Computed values

Task: estimate the r2SCAN meta-GGA result for monoclinic Ag5F in Cm.
Answer: mean Bader basin volume (Ag) 17.5 Å³ and mean Bader basin volume (F) 11.2 Å³

Q: What does r2SCAN meta-GGA give for orthorhombic Ti3Mn2Si3 in Cmcm?
A: The mean Bader basin volume (Ti) is 11.1 Å³, the mean Bader basin volume (Mn) is 13.2 Å³ and the mean Bader basin volume (Si) is 18.5 Å³.